Calculated properties

Formula & Symmetry & Case & experiment & Method & Remark & E$_{vac}$ − E$_{CBM}$ [eV] \\
\hline
rutile-type ZrO2 & P42/mnm & (100) surface, 9.8 Å film & ZrO2 (phase not stated): electron affinity 2.4 eV & DFT-PBE & - & 3.63 \\
(110) boron antimonide surface & F$\bar{4}$3m & 7.4 Å film & - & HSE03 & - & 4.36 \\
(100) GaAlAs$_2$ surface & Pmn2$_1$ & 8.1 Å film & - & DFT (LDA) & - & 3.94 \\
(11$\bar{2}$0) aluminium oxide surface & R3m & 4.5 Å film & Al2O3 (phase not stated): electron affinity 1.92 eV & HSE06@PBE & - & 3.12 \\
(001) SnGeO$_4$ surface & P2$_1$/c & 7.4 Å film & - & DFT-PBEsol & - & 6.48 \\
MoSSe & P-3m1 & sheet, 1 layer & - & HSE06@PBE & doubtful & 3.91 \\
(110) chalcopyrite magnesium silicon diphosphide surface & - & 4.1 Å film & - & DFT-PBE & - & 4.22 \\
stishovite (SiO2) & P42/mnm & (110) surface, 14.8 Å film & SiO2 (amorphous): electron affinity 0.9 eV (298 K) & HSE06@PBE & - & 3.37 \\
Sb2S3 & R-3m & sheet, 1 layer & - & PBE+D3(BJ) & - & 5.06 \\
2H-WTe2 & P63/mmc & sheet, 1 layer & - & DFT (r2SCAN) & - & 3.60 \\
wurtzite ZnS & P63mc & (10-10) surface, 13.3 Å film & ZnS (cubic, F-43m): electron affinity 3.9 eV (298 K) & DFT-PBEsol & - & 3.96 \\
(010) Al$_3$NPSb surface & Cm & 3.6 Å film & - & DFT-PBEsol & - & 3.90 \\
(001) rocksalt magnesium sulphide surface & Fm$\bar{3}$m & 10.4 Å film & - & HSE06@PBE & - & 2.22 \\
hafnium(IV) selenide & - & two-dimensional (2D) nanosheet & - & hybrid DFT (HSE06) & - & 4.78 \\
BiSbSe$_2$Te & R3m & two-dimensional (2D) nanosheet, 2 layers & - & r2SCAN+D3(BJ) & doubtful & 4.70 \\
WMo2S6 & Cm & sheet, 2 layers & - & hybrid DFT (HSE06) & doubtful & 4.11 \\
Cd3Se2Te & P63mc & (10-10) surface, 7.6 Å film & - & PBE+D3(BJ) & - & 4.23 \\
platinum(IV) sulfide & P$\bar{3}$m1 & two-dimensional (2D) nanosheet, 2 layers & - & LAK & - & 4.72 \\
(010) barium diselenide surface & C2/c & 7.2 Å film & - & DFT (LDA) & - & 3.14 \\
(100) Pb$_3$S$_2$Se surface & Imm2 & 8.6 Å film & - & WC & - & 3.55 \\
(0001) corundum-type rhodium sesquioxide surface & - & 18.7 Å film & - & DFT-PBEsol & - & 4.59 \\
(110) rutile germanium oxide surface & P4$_2$/mnm & 12.5 Å film & - & DFT (r2SCAN) & - & 6.39 \\
(11$\bar{2}$0) PbSnSe$_2$ surface & R$\bar{3}$m & 4.3 Å film & - & DFT (r2SCAN) & - & 3.30 \\
(010) Na$_3$AlGeSe surface & Ima2 & 13.8 Å film & - & RPBE+D3 & - & 1.98 \\
(11$\bar{2}$0) Pb$_3$C$_2$Ge surface & P3m1 & 4.0 Å film & - & DFT-PBE & - & 4.14 \\
(100) ThAgPO surface & P4/nmm & 4.0 Å film & - & DFT (r2SCAN) & - & 3.59 \\
BiSbSTe$_2$ & - & two-dimensional (2D) nanosheet & - & SCAN & - & 4.38 \\
WMoO4 & Cm & sheet, 5 layers & - & HSEsol & - & 5.54 \\
HfO2 & P42/nmc & (100) surface, 8.9 Å film & HfO2 (phase not stated): electron affinity 2.5 eV & HSE06@PBE & - & 1.36 \\
(110) ZB gallium(III) arsenide surface & - & 6.0 Å film & electron affinity 4.07 eV (single crystal, (110) face, photoelectric threshold minus gap) & PBE+SOC & - & 4.64 \\
(100) thorium oxide sulfide surface & P4/nmm & 7.9 Å film & - & DFT-PBEsol & - & 2.86 \\
(100) ScIn$_3$Te$_4$ surface & I$\bar{4}$2m & 12.4 Å film & - & DFT-PBE & - & 4.54 \\